First-principles data

Crystal & Space group & System & observed & Functional & Result \\
\hline
InPS4 & I-4 & ε_biax = +0.75% in the (100) plane & unstrained InPS4 (I-4): refractive index 2.4253 (at 508.6 nm, in the basal plane) & DFT-PBEsol & lowest optical phonon frequency at Γ (imaginary shown as negative) 77.54 cm⁻¹; one-third of the trace of the high-frequency dielectric tensor 5.926; orientationally averaged refractive index in the long-wavelength limit 2.434 \\
CdGeAs4C2 & P-6m2 & - & - & MACE-MPA-0 (machine-learned potential) & lowest optical phonon frequency at Γ (imaginary shown as negative) -134.5 cm⁻¹ \\
Mg2Si & Fm-3m & on the lattice of Mg2Ge & - & PW91 & lowest optical phonon frequency at Γ (imaginary shown as negative) 246.1 cm⁻¹ \\
Mg2GeZn2O5 & R3m & - & - & MACE-MPA-0 (machine-learned potential) & lowest optical phonon frequency at Γ (imaginary shown as negative) -39.55 cm⁻¹ \\
half-Heusler MgNiBi & F-43m & at 2 GPa & - & DFT (LDA) & lowest optical phonon frequency at Γ (imaginary shown as negative) 168.9 cm⁻¹ \\
GaInAl2S6 & R3 & - & - & MACE-MPA-0 (machine-learned potential) & lowest optical phonon frequency at Γ (imaginary shown as negative) 87.65 cm⁻¹ \\
NbCu3O4 & P-43m & - & - & DFT-PBEsol & lowest optical phonon frequency at Γ (imaginary shown as negative) -71.02 cm⁻¹ \\
ordered Sn0.5Ge0.25Si0.25 & R3m & pressure: 1.5 GPa & - & DFT-PBEsol & lowest optical phonon frequency at Γ (imaginary shown as negative) 42.69 cm⁻¹ \\
In2NP & Pmc2_1 & -2% [100] uniaxial strain & - & SevenNet-l3i5+D3(BJ) (machine-learned potential) & lowest optical phonon frequency at Γ (imaginary shown as negative) 58.40 cm⁻¹ \\
hexagonal close-packed nickel & - & -1.6% [1-100] uniaxial strain & - & DFT-PBEsol & lowest optical phonon frequency at Γ (imaginary shown as negative) 136.7 cm⁻¹ \\
ordered InP0.25As0.75 & R3m & - & - & GFN1-xTB (tight binding) & lowest optical phonon frequency at Γ (imaginary shown as negative) 10.79 cm⁻¹ \\
Ni2CuTi & R3m & - & - & PET-OMat-S (machine-learned potential) & lowest optical phonon frequency at Γ (imaginary shown as negative) 73.71 cm⁻¹ \\